Calculated properties

MgFeClI3, sheet by DFT-HSE06 → net moment 0.67 μB/atom
(0001) β-Ge₃N₄ surface, 6.2-Å-thick slab by PBE+D3 (remark: doubtful: it includes the strain energy of another functional's geometry) → surface energy 2.05 J/m2
MgCdS2 [P3m1], (11-20) surface, 12.2 Å film by DFT-PBE → computed band gap 2.30 eV
ordered Ge₁.₅Sn₁.₅N₄ [R-3m, no. 166] by DFT-PBEsol → volume 11.7 Å³/atom
ordered Cd₀.₂₅Zn₀.₇₅O [P3m1, no. 156], neutral vacancy on the O sublattice (site 3 of 8), vs. pure elements, 48 atoms/cell by DFT-r2SCAN → defect formation energy 4.24 eV
NiSc [P4/mmm, no. 123], Pt substituting for Ni, 25% Pt doping, +3% biaxial strain in the (001) plane by DFT-PBEsol (remark: doubtful: the k-mesh, or the interpolation on it, may be too coarse) → lattice constant c 3.111 Å, mean distance from the doped site to its 14 nearest neighbours 2.939 Å, change in volume per atom 2.693 %
ordered GaP₀.₂₅As₀.₇₅ [Amm2, no. 38] by DFT-PBEsol → lattice constant a 3.966 Å, lattice constant b 7.927 Å, lattice constant c 11.20 Å
NiCuAl2 [P4/mmm], Zn substituting for Cu, 1 in 8 by DFT-PBE → density of states within about 0.4 eV of the Fermi level 0.230 states/eV per atom
Ba₂CoMnO₅ [P4/mmm, no. 123] by PET-OMat-S (machine-learned potential) → volume 14.5 Å³/atom
Mg2Sn2As3 [R3m] by PET-OMAD-S (machine-learned potential) → volume 22.9 Å³/atom
TaRe [Cmmm, no. 65], neutral vacancy on the Ta sublattice, 32-atom supercell, Re-rich conditions by DFT-r2SCAN → defect formation energy 3.00 eV
ordered PtS₀.₄Se₁.₆ [C2/m, no. 12], 2D sheet, 1-layer slab by PBE+D3(BJ) → mean distance to the nearest neighbour 2.472 Å, height between the outermost atoms 2.922 Å, lattice constant a 3.667 Å, lattice constant b 31.77 Å